* Fe4Pt6CoNi [#123], under 2 GPa: DFT (r2SCAN) net moment 1.48 μB/atom
* MnHgCl2 [C2/m]: DFT (r2SCAN) net moment 0.00 μB/atom
* VHg [#166]: DFT (PBEsol) (remark: not the ground state) net moment 0.27 μB/atom
* AgNi3Cu2 [#164]: r²SCAN+rVV10 net moment 0.24 μB/atom
* hexagonal iron monogermanide, uniaxial strain ε = +0.8% along [11-20]: DFT (r2SCAN) net moment 1.12 μB/atom; vs lab value: unstrained FeGe (B20, P213): saturation moment per atom = 0.5 μB (bulk, field-saturated helimagnet)
* NiNbGe2 [#129], AFM stacking of FM (110) layers: DFT (PBEsol) net moment 0.00 μB/atom
* PdCrS4 [#10]: rev-vdW-DF2 net moment 0.39 μB/atom
* Fe3Cu5 [#10]: hybrid DFT (HSE06) net moment 0.00 μB/atom
* Cs2ReF6 [P-3m1]: hybrid DFT (HSE06) net moment 0.33 μB/atom
* vanadium-gallium [#194], at the lattice parameters of V3Sn: hybrid DFT (HSE06) net moment 0.71 μB/atom
* MnPt5Zn4 [#123]: DFT (LDA) net moment 0.42 μB/atom
* Hf2TiVO8 [#47]: hybrid DFT (HSE06) net moment 0.08 μB/atom